DFT results

Within DFT-r2SCAN, orthorhombic VCrB2 (Amm2, No. 38) is found to have a formation energy from the elements of -0.67 eV/atom.
Within DFT-r2SCAN, cubic Ir3Ge7 (Im-3m, No. 229) is found to have a formation energy from the elements of -0.23 eV/atom.
hexagonal Re3Fe (P63/mmc, No. 194) was studied in DFT-r2SCAN, where its formation energy from the elements equals 0.07 eV/atom.
Within DFT-r2SCAN, α-Ti2O3 is found to have a formation energy from the elements of -3.16 eV/atom. In the lab, Ti2O3 (R-3c) shows a formation enthalpy of -1516.5 kJ/mol.
Within r2SCAN+D4, triclinic AsTeS2 (P1, No. 1) is found to have a formation energy from the elements of -0.06 eV/atom.
Within DFT-r2SCAN, monoclinic La2Ir2Ge (C2/c, No. 15) is found to have a formation energy from the elements of -0.88 eV/atom.
cubic Sc4ZnAl3 (Im-3m, No. 229) was studied in DFT-r2SCAN, where its formation energy from the elements equals -0.46 eV/atom.
orthorhombic SrZn2O3 (Immm, No. 71) was studied in PBE0, where its formation energy from the elements equals -1.92 eV/atom.
trigonal Y3Cu2Ga (P-3m1, No. 164) was studied in DFT-r2SCAN, where its formation energy from the elements equals -0.37 eV/atom.
rhombohedral Mg3In2S6 (R3, No. 146) was studied in DFT-r2SCAN, where its formation energy from the elements equals -1.22 eV/atom.
Within optB86b-vdW, Si2S (Cmcm) is found to have a formation energy from the elements of -0.24 eV/atom.
monoclinic RbNa7Co2O6 (C2/m, No. 12) was studied in r2SCAN+U, where its formation energy from the elements equals -1.42 eV/atom.